Calculated properties

crystal  symmetry  system  theory  result
Ca3SnSe4  P4/mmm  -  vdW-DF-cx  C33 121.8 GPa; C44 20.40 GPa; Voigt-Reuss-Hill Poisson ratio ν_VRH 0.245; longitudinal sound speed in the polycrystalline material 4.643 km s⁻¹; isotropic aggregate V_S 2.700 km s⁻¹; elastic Debye temperature θ_D 299.7 K
Ru4PdGa5  P4/mmm  -  r²SCAN  C33 316.1 GPa; C44 94.51 GPa; Voigt-Reuss-Hill Poisson ratio ν_VRH 0.312; longitudinal sound speed in the polycrystalline material 5.599 km s⁻¹; isotropic aggregate V_S 2.925 km s⁻¹; elastic Debye temperature θ_D 407.6 K
In3Au2Co2Sb3  P3m1  -  r²SCAN  C33 117.1 GPa; C44 27.19 GPa; Voigt-Reuss-Hill Poisson ratio ν_VRH 0.367; longitudinal sound speed in the polycrystalline material 3.582 km s⁻¹; isotropic aggregate V_S 1.643 km s⁻¹; elastic Debye temperature θ_D 199.9 K
Ac2SeH4  R-3m  in the Ac2SH4 lattice  r²SCAN  C33 138.7 GPa; C44 30.89 GPa; Voigt-Reuss-Hill Poisson ratio ν_VRH 0.265; longitudinal sound speed in the polycrystalline material 4.159 km s⁻¹; isotropic aggregate V_S 2.351 km s⁻¹; elastic Debye temperature θ_D 305.0 K
Hf2Sn  P63/mmc  -  LDA  C33 269.7 GPa; C44 48.98 GPa; Voigt-Reuss-Hill Poisson ratio ν_VRH 0.301; longitudinal sound speed in the polycrystalline material 4.058 km s⁻¹; isotropic aggregate V_S 2.166 km s⁻¹; elastic Debye temperature θ_D 263.9 K
RbAlAsH  P63mc  -  vdW-DF3-opt1  C33 53.02 GPa; C44 24.33 GPa; Voigt-Reuss-Hill Poisson ratio ν_VRH 0.233; longitudinal sound speed in the polycrystalline material 4.489 km s⁻¹; isotropic aggregate V_S 2.649 km s⁻¹; elastic Debye temperature θ_D 308.1 K
Cd2HgS3  P3m1  -  LDA  C33 98.71 GPa; C44 15.06 GPa; Voigt-Reuss-Hill Poisson ratio ν_VRH 0.376; longitudinal sound speed in the polycrystalline material 3.866 km s⁻¹; isotropic aggregate V_S 1.725 km s⁻¹; elastic Debye temperature θ_D 199.4 K
Hf4Pd5In  P4/mmm  -  r²SCAN  C33 178.8 GPa; C44 37.70 GPa; Voigt-Reuss-Hill Poisson ratio ν_VRH 0.383; longitudinal sound speed in the polycrystalline material 3.905 km s⁻¹; isotropic aggregate V_S 1.700 km s⁻¹; elastic Debye temperature θ_D 217.6 K
CuAgSn6  R-3  -  r²SCAN  C33 62.88 GPa; C44 13.34 GPa; Voigt-Reuss-Hill Poisson ratio ν_VRH 0.397; longitudinal sound speed in the polycrystalline material 3.188 km s⁻¹; isotropic aggregate V_S 1.319 km s⁻¹; elastic Debye temperature θ_D 152.7 K
CsRbZnFeH6  P3m1  -  HSE06  C33 151.4 GPa; C44 8.66 GPa; Voigt-Reuss-Hill Poisson ratio ν_VRH 0.254; longitudinal sound speed in the polycrystalline material 3.553 km s⁻¹; isotropic aggregate V_S 2.041 km s⁻¹; elastic Debye temperature θ_D 273.6 K
LaSb2O4Cl  P4/mmm  -  GGA-PBEsol  C33 100.7 GPa; C44 13.72 GPa; Voigt-Reuss-Hill Poisson ratio ν_VRH 0.314; longitudinal sound speed in the polycrystalline material 4.475 km s⁻¹; isotropic aggregate V_S 2.332 km s⁻¹; elastic Debye temperature θ_D 307.0 K
Al3CoNi  P3m1  in the Al3NiPt lattice  r²SCAN  C33 211.7 GPa; C44 75.20 GPa; Voigt-Reuss-Hill Poisson ratio ν_VRH 0.193; longitudinal sound speed in the polycrystalline material 6.611 km s⁻¹; isotropic aggregate V_S 4.078 km s⁻¹; elastic Debye temperature θ_D 545.7 K
TiTa3Nb2Ru6  P4mm  -  GGA-PBEsol  C33 350.3 GPa; C44 81.83 GPa; Voigt-Reuss-Hill Poisson ratio ν_VRH 0.344; longitudinal sound speed in the polycrystalline material 5.422 km s⁻¹; isotropic aggregate V_S 2.645 km s⁻¹; elastic Debye temperature θ_D 356.3 K
Cs2InF5  P4/mmm  -  GGA-PBEsol  C33 92.66 GPa; C44 8.66 GPa; Voigt-Reuss-Hill Poisson ratio ν_VRH 0.279; longitudinal sound speed in the polycrystalline material 2.886 km s⁻¹; isotropic aggregate V_S 1.598 km s⁻¹; elastic Debye temperature θ_D 186.4 K
AgRuNi2C  P4/mmm  on the lattice of MgRuNi2C  GGA-PBEsol  C33 529.9 GPa; C44 71.08 GPa; maximum atom-resolved spin moment 0.000 μ_B; Voigt-Reuss-Hill Poisson ratio ν_VRH 0.328; longitudinal sound speed in the polycrystalline material 6.234 km s⁻¹; isotropic aggregate V_S 3.151 km s⁻¹
Ba5Sb2OSe  P4/mmm  -  HSE06  C33 67.36 GPa; C44 18.73 GPa; Voigt-Reuss-Hill Poisson ratio ν_VRH 0.250; longitudinal sound speed in the polycrystalline material 3.573 km s⁻¹; isotropic aggregate V_S 2.063 km s⁻¹; elastic Debye temperature θ_D 204.5 K